With HSE06 on r2SCAN geometries, we obtain for an O atom (bonded to 1 Ga and 2 Zn; to 1 Ga and 3 Zn without the defect; 2.65 Å from the defect) at an O vacancy with one H 3.8 Å away (charge -1; as H on metal; the missing O was bonded to 1 In, 1 Ga and 2 Zn; the metals nearest to the vacant site are Zn at 1.6 Å, In at 1.6 Å, Zn at 2.1 Å, Zn at 2.4 Å and Ga at 2.9 Å) in amorphous indium gallium zinc oxide with an atomic ratio of In:Ga:Zn = 1:1:4 (remark: such values missed their lab check; a learned potential made the glass; it may ionize in a larger cell; metals trap two of the electrons, and in HSE06 such forms are almost never as stable as charge +1) an oxygen-17 quadrupolar coupling C_Q of -2.81 MHz.
With r2SCAN meta-GGA, we obtain for an O atom (bonded to 2 Ga and 1 Zn; 2.76 Å from the defect) at an O vacancy holding one H (charge +1; as H on metal; the missing O was bonded to 2 Ga and 1 Zn; nearest metals Ga at 1.7 Å, Zn at 2.0 Å, Ga at 2.5 Å, Ga at 2.8 Å and Ga at 3.2 Å) in Ga-Zn-O in the amorphous phase (Ga:Zn at. ratio 5:1) (remark: such values missed their lab check; a learned potential made the glass) an oxygen-17 quadrupolar coupling C_Q of 6.79 MHz and a quadrupole asymmetry parameter η of 0.37.
With HSE06 on r2SCAN geometries, we obtain for an O atom (bonded to 1 In and 3 Zn at 1.93 to 2.26 Å) in amorphous In-Zn oxide (In:Zn = 1:3) (defect-free, quenched sample 5) (remark: such values missed their lab check; a learned potential made the glass) an oxygen-17 quadrupolar coupling C_Q of -2.13 MHz.
With HSE06 on r2SCAN geometries, we obtain for an O atom (bonded to 3 In; to 4 In without the defect; 3.63 Å from the defect) at interstitial H (charge -1; as a hydroxyl; nearest metals Ga at 2.6 Å, Ga at 2.7 Å, In at 2.7 Å, In at 2.8 Å and In at 3.2 Å) in amorphous indium gallium zinc oxide with an atomic ratio of In:Ga:Zn = 3:1:1 (remark: such values missed their lab check; a learned potential made the glass; metals trap two of the electrons, and in HSE06 such forms are almost never as stable as charge +1) an oxygen-17 quadrupolar coupling C_Q of 3.67 MHz.
Calculations on an O atom (bonded to 3 Ga; 2.76 Å from the defect) at an O vacancy holding two H (charge +2; as one H on metal and a hydroxyl; the missing O was bonded to 2 Ga and 2 Zn; nearest metals Ga at 1.7 Å, Ga at 2.3 Å, Zn at 2.4 Å, Zn at 2.5 Å and Ga at 3.5 Å) in amorphous Ga-Zn oxide (Ga:Zn = 2:1) with r2SCAN meta-GGA (remark: such values missed their lab check; a learned potential made the glass) yield an oxygen-17 quadrupolar coupling C_Q of 2.59 MHz and a quadrupole asymmetry parameter η of 0.17.
Calculations on an O atom (bonded to 1 In, 1 Ga and 2 Zn; 2.50 Å from the defect) at interstitial H (charge -1; as H on metal; nearest metals Ga at 1.7 Å, Zn at 2.2 Å, In at 2.2 Å, Zn at 2.8 Å and In at 3.1 Å) in amorphous In-Ga-Zn oxide (In:Ga:Zn = 1:1:2) with r2SCAN meta-GGA (remark: such values missed their lab check; a learned potential made the glass; usually not the lowest form at this charge) yield an oxygen-17 quadrupolar coupling C_Q of 2.17 MHz and a quadrupole asymmetry parameter η of 0.61.
Calculations on an O atom (bonded to 1 In and 3 Zn; 3.23 Å from the defect) at an O vacancy holding one H (charge -1; as H on metal; the missing O was bonded to 4 Zn; nearest metals Zn at 1.7 Å, Zn at 1.7 Å, Zn at 1.9 Å, Zn at 2.3 Å and Zn at 3.2 Å) in In-Zn-O in the amorphous phase (In:Zn at. ratio 1:2) with LAK on r2SCAN geometries (remark: such values missed their lab check; a learned potential made the glass; it may ionize in a larger cell; metals trap two of the electrons, and in HSE06 such forms are almost never as stable as charge +1) yield an oxygen-17 quadrupolar coupling C_Q of 3.32 MHz.
Calculations on an O atom (bonded to 1 In and 3 Zn; 3.95 Å from the defect) at an O vacancy holding two H (charge +2; as one H on metal and a hydroxyl; the missing O was bonded to 4 Zn; nearest metals Zn at 1.9 Å, Zn at 2.0 Å, Zn at 2.2 Å, Zn at 2.4 Å and Zn at 2.7 Å) in amorphous In-Zn oxide (In:Zn = 1:5) with LAK on r2SCAN geometries (remark: such values missed their lab check; a learned potential made the glass) yield an oxygen-17 quadrupolar coupling C_Q of 2.24 MHz.
Calculations on an O atom (bonded to 1 In, 1 Ga and 1 Zn at 1.82 to 2.09 Å) in amorphous In-Ga-Zn oxide (In:Ga:Zn = 1:2:1) (defect-free, quenched sample 6) with HSE06 on r2SCAN geometries (remark: such values missed their lab check; a learned potential made the glass) yield an oxygen-17 quadrupolar coupling C_Q of 5.08 MHz.
Calculations on an O atom (bonded to 2 In and 1 Ga at 1.92 to 2.18 Å) in In-Ga-O in the amorphous phase (In:Ga at. ratio 2:1) (quenched sample no. 4, free of defects) with HSE06 on r2SCAN geometries (remark: such values missed their lab check; a learned potential made the glass) yield an oxygen-17 quadrupolar coupling C_Q of 5.09 MHz.
With r2SCAN meta-GGA, we obtain for an O atom (bonded to 1 In, 1 Ga and 1 Zn; 1.76 Å from the defect) at interstitial H (charge -1; as a hydroxyl; nearest metals Zn at 2.4 Å, Ga at 2.4 Å, In at 2.6 Å, In at 2.8 Å and Zn at 3.0 Å) in amorphous indium gallium zinc oxide with an atomic ratio of In:Ga:Zn = 2:1:3 (remark: such values missed their lab check; a learned potential made the glass; metals trap two of the electrons, and in HSE06 such forms are almost never as stable as charge +1) an oxygen-17 quadrupolar coupling C_Q of 3.86 MHz and a quadrupole asymmetry parameter η of 0.69.
Calculations on an O atom (bonded to 1 Ga and 3 Zn at 1.89 to 2.04 Å) in Ga-Zn-O in the amorphous phase (Ga:Zn at. ratio 1:2) (quenched sample no. 3, free of defects) with HSE06 on r2SCAN geometries (remark: such values missed their lab check; a learned potential made the glass) yield an oxygen-17 quadrupolar coupling C_Q of -2.69 MHz.